An O atom (neighbours Ga at 1.94 Å (which has 5 O), In at 2.12 Å (6 O), Ga at 2.14 Å (5 O), In at 2.25 Å (5 O); 3.74 Å from the defect) at an O vacancy holding one H (charge +1; as H on metal; the missing O was bonded to 1 In and 2 Ga; nearest metals Ga at 1.8 Å, In at 2.2 Å, Ga at 2.5 Å, Ga at 3.4 Å and Ga at 3.8 Å) in amorphous oxide with a metal composition of In:Ga:Zn = 2:3:1 was studied in r2SCAN ΔSCF (remark: not checked against measurements; a learned potential made the glass; without the cell's charged background, about 0.2 eV higher per unit of positive charge), where its core-level O 1s binding-energy shift (relative to its element's mean in the defect-free film) equals -0.27 eV.
Cl on C's site next to interstitial O in 4H-SiC (P63mc) (4H polytype, charge +3, on the C site with 4 Si at 1.88 to 1.90 Å, atom: O with 1 C at 1.43 Å and 1 Si at 1.62 Å, part of the defect) was studied in r2SCAN ΔSCF (remark: such values missed their lab check), where its core-level O 1s binding-energy shift (relative to O on C's site at charge +2) equals -1.16 eV, its initial-state part of the O 1s shift (relative to O on C's site at charge +2) equals -1.87 eV and its final-state (screening) part of the O 1s shift (relative to O on C's site at charge +2) equals 0.71 eV.
An O vacancy defect in fluorite ceria (charge +2, atom: O with 4 Ce at 2.30 to 2.50 Å, 2.5 Å from the defect) was studied in PBEsol ΔSCF on r2SCAN geometries (remark: such values missed their lab check), where its core-level O 1s binding-energy shift (relative to the perfect crystal) equals 0.25 eV.
A random atom in amorphous InGaZnO₄ quenched at 3 K/ps (no defects introduced) was studied in r2SCAN ΔSCF (remark: not checked against measurements; a learned potential made the glass), where its core-level O 1s binding-energy shift (relative to its element's mean in the defect-free film, mean over the 7 sites where it's bonded to 1 In and 2 Ga) equals 0.18 eV, its core-level O 1s binding-energy shift (relative to its element's mean in the defect-free film, mean over the 8 sites where it's bonded to 1 In, 1 Ga and 1 Zn) equals -0.15 eV, its core-level O 1s binding-energy shift (relative to its element's mean in the defect-free film, mean over the 3 sites where it's bonded to 1 In and 3 Zn) equals -0.09 eV, its core-level Zn 2p binding-energy shift (relative to its element's mean in the defect-free film, mean over 16 sites) equals 0.02 eV and its core-level Zn 2p binding-energy shift (relative to its element's mean in the defect-free film, lowest of 16 sites) equals -0.59 eV.
Within LAK ΔSCF on r2SCAN geometries, an O atom (neighbours Ga at 1.87 Å (which has 4 O), Ga at 1.91 Å (3 O), Ga at 1.95 Å (5 O); 3.55 Å from the defect) at an O vacancy (charge 0; the missing O was bonded to 4 Ga; nearest metals Ga at 2.0 Å, Ga at 2.1 Å, Ga at 2.3 Å, Ga at 2.3 Å and Ga at 3.1 Å) in amorphous Ga₂O₃ (a-Ga₂O₃) (remark: not checked against measurements; a learned potential made the glass) is found to have a core-level O 1s binding-energy shift (relative to its element's mean in the defect-free film) of -0.31 eV.
An O atom (of a hydroxyl; neighbours In at 2.20 Å (which has 5 O), In at 2.32 Å (6 O), In at 2.41 Å (6 O); H at 1.027 Å; 1.03 Å from the defect) at an O vacancy holding two H (charge +2; as one H on metal and a hydroxyl; the missing O was bonded to 2 In and 2 Zn; nearest metals Zn at 2.2 Å, In at 2.2 Å, Zn at 2.3 Å, In at 2.6 Å and In at 2.9 Å) in a-In-Zn-O (cation ratio In:Zn = 2:1) was studied in HSE06 ΔSCF on r2SCAN geometries (remark: a learned potential made the glass; includes a lasting rearrangement of the glass; without the cell's charged background, about 0.2 eV higher per unit of positive charge), where its core-level O 1s binding-energy shift (relative to its element's mean in the defect-free film) equals 1.16 eV.
Within r2SCAN ΔSCF on r2SCAN+rVV10 geometries, an O atom (bonded to H and C; donating an H bond to N) of intact adsorbed acetylacetone (enol) on bare GaN(10-10) (coverage 1.01 per nm²) (remark: not checked against measurements; at best metastable, as a reacted form is lower) is found to have a core-level O 1s binding-energy shift (relative to O bonded to H and C in gaseous Hacac) of -2.14 eV, an initial-state part of the O 1s shift (relative to O bonded to H and C in gaseous Hacac) of -0.67 eV and a final-state (screening) part of the O 1s shift (relative to O bonded to H and C in gaseous Hacac) of -1.47 eV.
An O atom (in C2H5O2; bonded to H and C; donating an H bond to O) of reacted acetic acid (turned into C2H5O2 (with H from the slab, on Si)) on SiO₂(101) (α-cristobalite) with 4.9 Si-H per nm² (surface coverage 0.61 nm⁻²) was studied in PBEsol ΔSCF on r2SCAN+rVV10 geometries (remark: not checked against measurements; other products may be lower), where its core-level O 1s binding-energy shift (relative to O bonded to H and C in gaseous AcOH) equals -1.78 eV.
An O atom (bonded to 2 Si at 1.63 to 1.64 Å with an angle of 150°; 0.0 Å from the defect's centre; 4.2 Å into the amorphous SiO2 from the interface) at an O dangling bond (backed by one Si) (charge 0; spin moment 1 μB; 4.2 Å into the amorphous SiO2 from the interface) in a stack of Si(111) with an overlayer of SiO₂ was studied in HSE06 ΔSCF (remark: atoms' shifts narrowly missed their lab check; one small model of the interface; the mean of any spin-split line; atoms move off their sites; the defect has rebonded away from its first site), where its core-level O 1s binding-energy shift (relative to the same atom without the defect) equals -0.53 eV.
An O atom (neighbours Ga at 1.86 Å (which has 4 O), Ga at 1.90 Å (4 O), Ga at 1.94 Å (3 O); 2.88 Å from the defect) at an O vacancy with one H 2.2 Å away (charge -1; as H on metal; the missing O was bonded to 2 Ga and 1 Zn; the metals nearest to the vacant site are Ga at 1.6 Å, Ga at 1.7 Å, Zn at 2.4 Å, Ga at 3.0 Å and Ga at 3.1 Å) in amorphous Ga-Zn oxide (Ga:Zn = 5:1) was studied in HSE06 ΔSCF on r2SCAN geometries (remark: not checked against measurements; a learned potential made the glass; metals trap two of the electrons; without the cell's charged background, about 0.2 eV higher per unit of positive charge), where its core-level O 1s binding-energy shift (relative to its element's mean in the defect-free film) equals 0.45 eV.
Within PBEsol ΔSCF on r2SCAN geometries, an O atom (bonded to 1 Si at 1.61 Å and 1 Ti at 1.96 Å with an angle of 130°; 2.4 Å from the defect's centre; 2.0 Å into the amorphous SiO2 from the electrode's outer plane) at an O vacancy (2.0 Å into the amorphous SiO2 from the electrode's outer plane) in a stack of TiN(001)/a-SiO₂/TiN(001) (+1.7 O/nm²) (remark: atoms' shifts narrowly missed their lab check; one small model of the interface) is found to have a core-level O 1s binding-energy shift (relative to the same atom without the defect) of -0.14 eV, an initial-state part of the O 1s shift (relative to the same atom without the defect) of 0.12 eV and a final-state (screening) part of the O 1s shift (relative to the same atom without the defect) of -0.26 eV.
An O atom (neighbours In at 2.09 Å (which has 4 O), In at 2.17 Å (6 O), In at 2.19 Å (5 O), In at 2.27 Å (6 O)) in amorphous oxide with a metal composition of In:Ga:Zn = 4:1:1 (non-defective cell, melt-quench realization 7) was studied in HSE06 ΔSCF on r2SCAN geometries (remark: not checked against measurements; a learned potential made the glass), where its core-level O 1s binding-energy shift (relative to its element's mean in the defect-free film) equals 0.44 eV.
An O atom (neighbours Ga at 1.91 Å (which has 3 O), Zn at 2.00 Å (4 O), Zn at 2.00 Å (4 O), Zn at 2.17 Å (4 O); 2.48 Å from the defect) at an O vacancy (charge 0; the missing O was bonded to 1 Ga and 3 Zn; nearest metals Ga at 1.4 Å, Zn at 1.7 Å, Zn at 2.0 Å, Zn at 2.3 Å and Zn at 3.4 Å) in a-Ga-Zn-O (cation ratio Ga:Zn = 1:5) was studied in LAK ΔSCF on r2SCAN geometries (remark: not checked against measurements; a learned potential made the glass), where its core-level O 1s binding-energy shift (relative to its element's mean in the defect-free film) equals 0.22 eV.
Within PBEsol ΔSCF on r2SCAN+rVV10 geometries, an O atom (bonded to C; 4.7 Å above the adsorbate-free surface's top heavy atom) of intact adsorbed Mo(CO)6 on hydroxyl-covered wurtzite-type ZnO(0001) bearing 5.6 bridge-bonded OH groups per square nanometer (surface coverage 0.92 nm⁻²) (remark: not checked against measurements; the slab has an unscreened polarization field; a bond of the surface opens) is found to have a core-level O 1s binding-energy shift (relative to O bonded to C in gaseous hexacarbonylmolybdenum) of -3.98 eV.
An O atom (neighbours Zn at 1.90 Å (which has 4 O), Zn at 1.93 Å (4 O), Zn at 1.97 Å (3 O), In at 2.22 Å (6 O); 3.11 Å from the defect) at interstitial H (charge -1; as H on metal; nearest metals Zn at 1.6 Å, In at 1.9 Å, Zn at 2.2 Å, Zn at 3.1 Å and In at 3.2 Å) in a-In-Zn-O (cation ratio In:Zn = 1:5) was studied in r2SCAN ΔSCF (remark: not checked against measurements; a learned potential made the glass; usually not the lowest form at this charge; includes a lasting rearrangement of the glass; without the cell's charged background, about 0.2 eV higher per unit of positive charge), where its core-level O 1s binding-energy shift (relative to its element's mean in the defect-free film) equals 0.22 eV.
Within PBEsol ΔSCF on HSE06 geometries, an O atom (bonded to 2 Al at 1.72 Å with an angle of 133°; 2.8 Å from the defect's centre; 2.1 Å into the amorphous Al2O3 from the interface) at an O vacancy with added N (charge -1; 1.8 Å into the amorphous Al2O3 from the interface) in a stack of all-amorphous Al₂O₃-on-InGaZnO₄ stack (remark: atoms' shifts narrowly missed their lab check; one small model of the interface) is found to have a core-level O 1s binding-energy shift (relative to the same atom without the defect) of -0.59 eV, an initial-state part of the O 1s shift (relative to the same atom without the defect) of -0.49 eV and a final-state (screening) part of the O 1s shift (relative to the same atom without the defect) of -0.10 eV.
An O atom (bonded to C, and to Al of the surface) of intact adsorbed hexafluoroacetylacetone (enol) on clean (111) surface of aluminum (surface coverage 0.91 nm⁻²) was studied in PBEsol ΔSCF on r2SCAN+rVV10 geometries (remark: not checked against measurements), where its core-level O 1s binding-energy shift (relative to O bonded to C in gaseous Hhfac, after adding the adsorbate-free surface's work function) equals -3.14 eV.
An O atom (neighbours Ga at 2.04 Å (which has 5 O), Zn at 2.06 Å (4 O), In at 2.11 Å (4 O), In at 2.26 Å (6 O); 2.77 Å from the defect) at an O vacancy (charge +2; the missing O was bonded to 1 In, 1 Ga and 1 Zn; nearest metals In at 2.3 Å, Zn at 2.7 Å, Zn at 2.7 Å, Ga at 3.2 Å and Ga at 3.4 Å) in amorphous oxide with a metal composition of In:Ga:Zn = 4:2:3 was studied in r2SCAN ΔSCF (remark: not checked against measurements; a learned potential made the glass; includes a lasting rearrangement of the glass; without the cell's charged background, about 0.2 eV higher per unit of positive charge), where its core-level O 1s binding-energy shift (relative to its element's mean in the defect-free film) equals 0.14 eV.
Within r2SCAN ΔSCF, an O atom (bonded to 2 Hf at 1.91 to 1.99 Å with an angle of 122°; 2.2 Å from the defect's centre; 2.3 Å into the amorphous HfO2 from the electrode's outer plane) at a Ti vacancy (in the electrode's outer plane) in a stack of HfO₂ (amorphous) contacted on both sides by Ti₃AlC(001) (remark: atoms' shifts narrowly missed their lab check; one small model of the interface; the stack's own moments are left out; the shift's zero is unsure by a few tenths of an eV) is found to have a core-level O 1s binding-energy shift (relative to the mean line 3 to 5.5 Å from the metal in the amorphous HfO2 without the defect) of -0.58 eV.
An O atom (neighbours Ga at 1.84 Å (which has 5 O), In at 2.11 Å (6 O), In at 2.30 Å (6 O), In at 2.39 Å (5 O); 2.74 Å from the defect) at interstitial H (charge -1; as H on metal; nearest metals In at 1.8 Å, Ga at 1.9 Å, Ga at 2.7 Å, Ga at 3.2 Å and In at 3.2 Å) in amorphous oxide with a metal composition of In:Ga:Zn = 2:1:1 was studied in LAK ΔSCF on r2SCAN geometries (remark: not checked against measurements; a learned potential made the glass; the structure isn't a minimum in HSE06; usually not the lowest form at this charge; includes a lasting rearrangement of the glass; without the cell's charged background, about 0.2 eV higher per unit of positive charge), where its core-level O 1s binding-energy shift (relative to its element's mean in the defect-free film) equals -0.27 eV.
Within HSE06 ΔSCF on r2SCAN geometries, an O atom (neighbours In at 2.08 Å (which has 5 O), In at 2.20 Å (6 O), In at 2.22 Å (5 O), In at 2.34 Å (5 O); 2.47 Å from the defect) at an O vacancy (charge +2; the missing O was bonded to 3 In and 1 Zn; nearest metals In at 2.2 Å, In at 2.4 Å, Zn at 2.7 Å, In at 2.7 Å and Zn at 2.9 Å) in amorphous oxide with a metal composition of In:Ga:Zn = 3:1:1 (remark: not checked against measurements; a learned potential made the glass; without the cell's charged background, about 0.2 eV higher per unit of positive charge) is found to have a core-level O 1s binding-energy shift (relative to its element's mean in the defect-free film) of 0.56 eV.
Within HSE06 ΔSCF on HSE06+D3(BJ) geometries, an O atom (bonded to 3 Hf at 2.03 to 2.18 Å; 2.7 Å from the defect's centre; 6.3 Å into the amorphous HfO2 from the other interface) at interstitial H (charge -1; 6.6 Å into the amorphous HfO2 from the interface) in a stack of amorphous HfO₂ film on a monolayer of WSe₂ (remark: atoms' shifts narrowly missed their lab check; one small model of the interface; includes a wider rearrangement of the stack) is found to have a core-level O 1s binding-energy shift (relative to the same atom without the defect) of -0.10 eV.
Within PBEsol ΔSCF on r2SCAN geometries, Al on Si's site next to P on Si's site in HfSiO4 (I41/amd) (charge 0, atom: O with 1 P at 1.55 Å and 2 Hf at 2.20 to 2.36 Å, 1.5 Å from the defect) (remark: such values missed their lab check) is found to have a core-level O 1s binding-energy shift (relative to the perfect crystal) of 1.07 eV.
Within r2SCAN ΔSCF, Sr on Zr's site next to a vacancy of O in monoclinic ZrO2 (P21/c) (charge -2, on the O site with 3 Zr at 2.05 to 2.16 Å, atom: O with 2 Zr at 1.96 to 2.06 Å and 1 Sr at 2.30 Å, 2.3 Å from the defect) (remark: such values missed their lab check) is found to have a core-level O 1s binding-energy shift (relative to the same site in the perfect crystal) of -0.90 eV, a core-level O 1s binding-energy shift (relative to the mean over O's sites in the perfect crystal) of -1.12 eV, an initial-state part of the O 1s shift (relative to the same site in the perfect crystal) of -0.93 eV and a final-state (screening) part of the O 1s shift (relative to the same site in the perfect crystal) of 0.03 eV.